| Crystal | Symmetry | Method | Result |
|---|---|---|---|
| Ca₅P₈ | C2/m | r²SCAN | elastic constant C11 109 GPa; elastic constant C12 28.6 GPa; elastic constant C13 30.1 GPa; elastic constant C22 116 GPa; elastic constant C23 28.4 GPa; elastic constant C33 109 GPa |
| SrFe2(SO3)4 | P2/m | r²SCAN+U | elastic constant C46 -3.4 GPa |
| Ag₂TeO₅ | Cc | r²SCAN | elastic constant C46 13.7 GPa |
| C6H8N12Zn | P-1 | r²SCAN+rVV10 | elastic constant C44 7.1 GPa; elastic constant C55 11.9 GPa; elastic constant C66 5.6 GPa; elastic constant C14 0.2 GPa; elastic constant C15 0.2 GPa; elastic constant C16 -1.8 GPa |